DFT results

With OFR2, we obtain for TaNbAgNi (#99) a formation energy of 0.08 eV per atom.
With r2SCAN, we obtain for Ca2YCu3 (#123) a resistivity from phonons at 300 K (in the basal plane) of 16.44 μΩ cm, a resistivity from phonons at 300 K (along c) of 35.19 μΩ cm, an electron-phonon coupling constant λ of 0.388 and an electrons' mean free path at 300 K of 6.127 nm.
Calculations on BaSbO3 (#148) with rev-vdW-DF2 (remark: doubtful: it includes the strain energy of another functional's geometry) yield a formation energy of -2.26 eV per atom.
With HSE06, we obtain for VPbO2 (#166) (-1% uniaxial strain along [11-20]) a largest spin moment on one atom of 1.689 μB.
With MACE-MPA-0 (machine-learned potential), we obtain for ScZrP (#129) a formation energy of -0.99 eV per atom.
Calculations on ordered Mo0.5W0.5Ge2 (#65) (at 6 GPa) with r2SCAN (remark: without LO-TO splitting) yield a highest zone-center phonon of 281 cm⁻¹.
With LDA, we obtain for α-Co (#194) (+3% shear strain between [1-100] and [0001]) a magnetic moment of 1.61 μB per atom. When unstrained Co (P63/mmc) is measured, the saturation moment per atom is 1.73 μB (bulk value).
Calculations on MgFePt2 (P4/mmm) (+1% biaxial strain in the (001) plane) with HSE06 (remark: without LO-TO splitting) yield a highest zone-center phonon of 301 cm⁻¹.